Simulation summary

Compound  Space group  Case  Functional  ΔE vs. the undeformed cell [meV/atom]  Average in-plane normal stress (+ tensile, − compressive) [GPa]
Hf3Si2  #127  -1% biaxial strain in the (001) plane  PET-OMat-S (machine-learned potential)  3.221  -2.894